DFT results

With r²SCAN, we obtain for the complex formed by substitutional Si on the Hf site and substitutional N on the O site in ordered Hf0.5Zr0.5O2 (Pc) (polar orthorhombic phase, Hf and Zr in alternate (001) planes, charge +3, at a 3-fold site of O, C1 symmetry, atom: the defect's N, with 2 O and 1 Si as neighbours) a largest eigenvalue of the on-site force-constant matrix (all other atoms held fixed) of 33.5 eV/Å², a second-largest eigenvalue of the single-atom Hessian (all other atoms frozen) of 18.5 eV/Å² and a self-force constant along the softest principal axis with the rest of the lattice frozen of 16.3 eV/Å². Calculations on Al on Zr's site next to C on O's site in monoclinic ZrO2 (P21/c) (charge +2, at a 3-fold site of O, C1 symmetry, atom: the defect's Al, with 4 O and 1 C as neighbours) with r²SCAN yield a largest eigenvalue of the on-site force-constant matrix (all other atoms held fixed) of 29.6 eV/Å², a second-largest eigenvalue of the single-atom Hessian (all other atoms frozen) of 19.1 eV/Å² and a self-force constant along the softest principal axis with the rest of the lattice frozen of 15.0 eV/Å². Calculations on the complex formed by a C self-interstitial and a C self-interstitial in C (Fd-3m) (charge 0, C1 symmetry, atom: the defect's C with the shorter distance to its nearest C, with 3 C as neighbours) with r²SCAN (remark: the defect has a further local mode, which wasn't calculated) yield a largest eigenvalue of the on-site force-constant matrix (all other atoms held fixed) of 109.8 eV/Å², a second-largest eigenvalue of the single-atom Hessian (all other atoms frozen) of 94.4 eV/Å² and a self-force constant along the softest principal axis with the rest of the lattice frozen of 22.2 eV/Å². With r²SCAN, we obtain for the complex formed by the H interstitial and substitutional C on the N site in 2H-AlN (charge +1, Cs symmetry, atom: the defect's C, with 1 H and 4 Al as neighbours) a largest eigenvalue of the on-site force-constant matrix (all other atoms held fixed) of 43.9 eV/Å², a second-largest eigenvalue of the single-atom Hessian (all other atoms frozen) of 10.6 eV/Å² and a self-force constant along the softest principal axis with the rest of the lattice frozen of 10.2 eV/Å². With r²SCAN, we obtain for the complex formed by substitutional N on the O site and substitutional In on the Sn site in tetragonal SnO (charge 0, Cs symmetry, atom: the defect's N, with 3 Sn and 1 In as neighbours) a largest eigenvalue of the on-site force-constant matrix (all other atoms held fixed) of 15.1 eV/Å², a second-largest eigenvalue of the single-atom Hessian (all other atoms frozen) of 14.4 eV/Å² and a self-force constant along the softest principal axis with the rest of the lattice frozen of 9.70 eV/Å². Calculations on the complex formed by the H interstitial and substitutional Li on the Ga site in beta-Ga2O3 (C2/m) (charge 0, at a 4-fold site of Ga, C1 symmetry, atom: the defect's Li, with 4 O and 1 H as neighbours) with r²SCAN (remark: a nearby empty level may soften the modes too much) yield a largest eigenvalue of the on-site force-constant matrix (all other atoms held fixed) of 9.75 eV/Å², a second-largest eigenvalue of the single-atom Hessian (all other atoms frozen) of 6.58 eV/Å² and a self-force constant along the softest principal axis with the rest of the lattice frozen of 4.35 eV/Å². Calculations on the complex formed by substitutional Mo on the W site and substitutional C on the S site in tungstenite (WS2) (P63/mmc) (2H polytype, at the measured lattice, charge 0, Cs symmetry, atom: the defect's C, with 2 W and 1 Mo as neighbours) with r²SCAN yield a largest eigenvalue of the on-site force-constant matrix (all other atoms held fixed) of 18.9 eV/Å², a second-largest eigenvalue of the single-atom Hessian (all other atoms frozen) of 17.4 eV/Å² and a self-force constant along the softest principal axis with the rest of the lattice frozen of 16.1 eV/Å². Calculations on substitutional N on the O site in tetragonal GeO2 (charge -1, C2v symmetry, atom: the defect's N, with 3 Ge as neighbours) with r²SCAN yield a largest eigenvalue of the on-site force-constant matrix (all other atoms held fixed) of 46.0 eV/Å², a second-largest eigenvalue of the single-atom Hessian (all other atoms frozen) of 32.2 eV/Å² and a self-force constant along the softest principal axis with the rest of the lattice frozen of 7.32 eV/Å². With r²SCAN, we obtain for the complex formed by substitutional F on the O site and substitutional Al on the La site in hexagonal La2O3 (charge +1, at a 6-fold site of O, Cs symmetry, atom: the defect's F, with 5 La and 6 O as neighbours) a largest eigenvalue of the on-site force-constant matrix (all other atoms held fixed) of 4.84 eV/Å², a second-largest eigenvalue of the single-atom Hessian (all other atoms frozen) of 2.77 eV/Å² and a self-force constant along the softest principal axis with the rest of the lattice frozen of 2.68 eV/Å².